Simulation summary

revPBE+D3 predicts that CoTa2O6 (P42/mnm) (remark: D3 may have made this false) has a Co spin moment of 2.49 μ_B.
r2SCAN+D3 predicts that MnP-type cobalt monophosphide has a Co spin moment of 0.30 μ_B.
revPBE+D3 gives columbite cobalt(II) niobate (remark: D3 may have made this false) a Co spin moment of 2.46 μ_B.
When CoPt3 (Pm-3m) is measured, the ordered moment is 1.64 μB (Cu3Au type, for Co, atomically ordered) and the ordered moment is 0.26 μB (L1_2 ordered, for Pt, bulk, chemically ordered, polarized neutron scattering). vdW-DF2 predicts that L12-ordered CoPt₃ has a Co spin moment of 2.07 μ_B and a Pt spin moment of 0.32 μ_B.